Simulation summary

DD-RSH-CAM run on zinc-blende SiC, Si-site Re finished: distance from the Re atom to its nearest neighbour, C (charge +2) = 1.93 Å, displacement of the Re atom from the lattice site (charge +2) = 0.01 Å, distance from the Re atom to its nearest neighbour, C (charge 0) = 1.97 Å, displacement of the Re atom from the lattice site (charge 0) = 0.07 Å